When the Er_{Hf} defect in monoclinic HfO₂ (P2₁/c) is calculated with r²SCAN with HSE06 band edges + a polaron self-interaction correction (remark: a charge may not be stable; the host's gap may be too narrow; the carriers probably lie mostly on the host's atoms; this method missed its lab check; 4f levels left out), the (0/-1) level relative to the valence band maximum is 0.77 eV and the (0/-1) level's depth below the conduction band minimum is 4.91 eV. We ran optB88-vdW//rev-vdW-DF2 on the dissociation of adsorbed HfCl₄ into adsorbed HfCl₃ and Cl on the Hf/N-terminated HfN(100) surface (remark: the same calculation in rev-vdW-DF2 missed its lab check; the program warned about an electronic state) and found that its transition-state energy relative to the adsorbed reactant is 1.18 eV and its transition-state energy referenced to the vapour-phase reactant is -3.35 eV. When the (102)-twin boundary in MnP-prototype NiSi is calculated with RPBE (remark: not checked against measurements), the separation work is 2.79 J m-2. We ran r²SCAN+rVV10 on MoO2Cl2 adsorbed on a full inhibitor layer of 1,2,4-triazole (bound by triazole → C2H3N3*; 2.6 per nm²) on bare Mo(110) (1.54 nm² cell) (remark: not checked against measurements) and found that its non-dissociative adsorption energy (negative if bound) is -2.82 eV. When the aqueous conversion of [VOF3(H2O)]⁻ (distorted trigonal bipyramidal, doublet) to [VOF3(H2O)2]⁻ (octahedral, doublet) (balanced by liquid water) is calculated with ωB97M-V/SMD//B3LYP-D4 with no outer waters (remark: not checked against measurements), the standard Gibbs free energy change at 25 °C is 11.8 kJ mol⁻¹. We ran HSE06 on r²SCAN geometries on an In atom (bonded to 4 O at 2.03 to 2.12 Å) in a-InGaZnO₄ cooled at a rate of 270 × 10¹² K/s (defect-free, quenched sample 7) (remark: such values missed their lab check, which had only other elements; a learned potential made the glass) and found that its ¹¹⁵In C_Q is 200 MHz. When a Si atom (bonded to 3 C and Cl) of intact adsorbed SiMe3Cl on bare Si(100) slab with p(2×2) dimer buckling (coverage 0.85 per nm²) is calculated with r²SCAN+rVV10 (remark: at best metastable, as a reacted form is lower), the length of the shortest silicon–carbon bond is 1.85 angstrom, the longest Si–C bond length is 1.86 angstrom, the Si–Cl bond length is 2.17 angstrom and the Δz above the uppermost heavy atom of the adsorbate-free surface is 3.4 angstrom. We ran B2GP-PLYP-D3(BJ)//ωB97X-D3(BJ) on the gas-phase dissociation GaMe2(GeH3) → GaMe2 + GeH3 (remark: not checked against measurements) and found that its bond strength (BDE, 0 K) is 2.94 eV. We ran r²SCAN ΔSCF on r²SCAN+rVV10 geometries on an O atom (in C5H7CuO2; bonded to C and Cu) of the adsorbed product of the step Cu(acac)2 → Cu(acac)* + acac* on bare Ru(0001) (coverage 0.99 per nm²) (remark: not checked against measurements; the product may have lower forms) and found that its ΔEB(O 1s) relative to O bound to 2 H in H₂O(g), with the adsorbate-free work function φ added to the Fermi-referenced EB is -3.66 eV, its initial-state contribution to ΔCEBE(O 1s) w.r.t. O bonded to 2 H in an isolated H₂O molecule, with the work function φ of the adsorbate-free slab added is 1.22 eV and its final-state (FS) term of the O 1s CLS (ref. O bound to 2 H in H₂O gas, adsorbate-free surface WF added) is -4.88 eV. We ran harmonic transition-state theory on RPBE//rev-vdW-DF2 on the reaction SiCl2OC(CH3)(CHC(CH3)(O))* → SiClOC(CH3)(CHC(CH3)(O))* + Cl* on Si-terminated PtSi(011) (axes b < a < c) (remark: the barrier may be far too high, as the path may not begin at the reactant's lowest pose) and found that its log10(k1/s⁻¹), forward step, T = 200 °C is 7.0, its log10(k1/s⁻¹), forward step, T = 300 °C is 8.0, its log10(k1/s⁻¹), forward step, T = 400 °C is 8.7 and its log10 of the reverse rate constant in s⁻¹ at 300 °C, per site at unit coverages is 5.0. We ran harmonic transition-state theory on r²SCAN+rVV10//rev-vdW-DF2 on the reaction SiFI3* → SiFI2* + I* on Si-terminated tetragonal WSi2(112) (remark: the same calculation in rev-vdW-DF2 missed its lab check on barriers; the surface itself rearranges; the saddle is mainly another motion than the bond's breaking) and found that its log10 of the reverse rate constant in s⁻¹ at 300 °C, per site at unit coverages is -7.1. We ran r2SCAN meta-GGA on an O atom (neighbours Zn at 1.99 Å (which has 3 O), Zn at 2.12 Å (5 O), Zn at 2.15 Å (4 O), Zn at 2.21 Å (4 O), In at 2.25 Å (6 O); 2.54 Å from the defect) at an O vacancy (charge +1; the missing O was bonded to 4 Zn; nearest metals Zn at 1.8 Å, Zn at 1.9 Å, Zn at 2.0 Å, Zn at 2.5 Å and Zn at 3.2 Å) in amorphous indium-zinc oxide (1:5 In:Zn) (remark: a learned potential made the glass; this form is never the stable one in HSE06) and found that its s contribution to the local spin moment in the PAW sphere is 0.003 electrons and its l = 1 projected spin population in the atom's PAW augmentation sphere is 0.036 electrons. We ran LDA + Landauer transport on Mn_Cu substitution at the (112)[11̄0] STGB in θ-CuAl₂ (1.21 solute atoms per nm²) (remark: the same calculation in r2SCAN missed its lab check on pure metals' clean boundaries; may include another fault beside the boundary; a lower structure may exist; the functionals differ widely on the added resistance; what a magnetic solute adds depends strongly on the functional; the functionals differ on the solute's moment; may not be converged; its magnetic state is unsure) and found that its ΔγGB (specific resistance change from the clean GB) is 0.252 fΩ m², its RA product is 0.746 fΩ m², its mean reflection coefficient for electrons is 43.8 % and its Landauer–Büttiker conductance per unit area is 0.5870 ×10¹⁵ S/m². When a (111) rs-MgO/rs-BeO SL (1 and 1 cation planes in turn, stress-free, space group R32, pseudocubic axes a ≤ b ≤ c) is calculated with DFT-LDA (remark: the same calculation in PBEsol on the r2SCAN+rVV10 structure missed its lab check; the rock-salt cell is probably only metastable; the structure is a saddle, not a minimum), the aa component of the electronic dielectric tensor is 3.36, the b-axis optical permittivity is 3.36 and the ε∞ (E ∥ c) is 3.36. We ran DD-PBE0 on HSE06 geometries on interstitial H next to interstitial O in bixbyite In2O3 (Ia-3) (charge 0, spin 1/2, about C1 symmetry, nucleus: In with 6 O at 2.17 to 2.24 Å, 2.64 Å from the atom with the most spin) (remark: this charge is never the stable one) and found that its quadrupolar coupling constant CQ of ¹¹⁵In is 165 MHz and its net spin within the atom's Voronoi cell is -0.004 electrons. When Al on Ru's site in a stack of amorphous HfO2 between Ru(0001) electrodes (in the electrode's outer plane at interface 1, at a site bonded to 1 Hf + 9 Ru, 10.5×10¹³ per cm²) is calculated with r2SCAN meta-GGA (remark: one site in one model), the closest-neighbor bond length of the Al atom, to Ru is 2.51 angstrom and the net atomic charge of Al from Bader analysis is 1.45 e.